Task: estimate the PBEsol ΔSCF on r²SCAN+rVV10 geometries result for a surface W atom (bonded to 10 W, and to 2 C and Ru of the adsorbate; 0.1 Å above the adsorbate-free surface's top heavy atom) beside intact adsorbed RuCp2 on adsorbate-free W (110) facet (θ = 0.88 nm⁻²) (remark: its lab check passed, but had no case like this; partly dissociated, with a bond stretched by over 18%).
Answer: W 4f7/2 XPS peak position on a Fermi-referenced binding-energy scale calibrated with one measured line 31.34 eV and W 4f7/2 BE shift from the substrate signal -0.05 eV